Calculations on TaSiCSn (Pmm2) (at 7.5 GPa) with PBEsol yield an electronic DOS in a window of about ±0.2 eV centered on the Fermi energy of 0.506 states/eV per atom and an average Fermi velocity of 4.189 10⁵ m/s. Calculations on Ir₃Ni₅Ge₂Si₆ (No. 6) with PBE yield a volume of 13.6 Å3/atom. With PBEsol, we obtain for Al₅PAs₃Sb (No. 160) (remark: without LO-TO splitting) a highest optical phonon frequency at Γ of 427 cm^-1. Calculations on a 2D slab of SrZrTe₆ (-0.75% in-plane biaxial strain) with PBEsol yield a computed energy gap of 0.00 eV. Calculations on ScTaO₄ (No. 14) with PET-OMat-S (machine-learned potential) yield a volume of 12.0 Å3/atom. Measurements on Ag2S (α, acanthite, P21/c) find a hole mass of 1.096 m_e (polycrystal). With r2SCAN, we obtain for Ag₂S (No. 224) a direction-averaged hole mass mh (harmonic mean) of 0.633 m0, an elastic stiffness c11 of 50.66 GPa, an elastic stiffness c12 of 50.74 GPa and an elastic stiffness c44 of -1.00 GPa. Calculations on pre-perovskite PbTiO3 (I4/m) (+1.2% biaxial strain in the (001) plane) with r2SCAN yield a strain energy of 0.905 meV per atom and an average in-plane stress (tensile positive) of 1.073 GPa. Calculations on TlNaO (P4/nmm) with PBEsol yield a calculated density of 6.697 g/cm³, a mean nearest-neighbour distance of 2.326 Å, a cell length a of 5.229 Å, a lattice constant c of 4.414 Å and an avg. NN distance at the Tl site (4 neighbors) of 2.629 Å.